First-principles data

r²SCAN run on amorphous InGaZnO4 (cooled at 270 K/ps), O atom (bonded to 2 In and 1 Ga at 2.00 to 2.15 Å), defect-free, quenched sample 7 (remark: such values missed their lab check; a learned potential made the glass) finished: ¹⁷O quadrupolar coupling constant C_Q = 5.28 MHz, quadrupole asymmetry parameter η = 0.63